{"formula": "ordered GeAs0.75P1.25", "sg": "Cm, #8", "xc": "r2SCAN+rVV10", "energy of formation [eV per atom]": 0.0}
{"formula": "PtSiS", "sg": "Pbca, #61", "xc": "r2SCAN", "density [g/cm³]": 8.53, "energy above competing phases [meV/atom]": 28, "cohesive energy [eV/atom]": 5.24}
{"formula": "Be7NbO9F", "sg": "P2", "xc": "LDA", "energy of formation [eV per atom]": -3.1}
{"formula": "ZnMoO4", "sg": "P-1", "xc": "r2SCAN", "energy of formation [eV per atom]": -2.0, "measured": "formation enthalpy = -1139.7 kJ/mol"}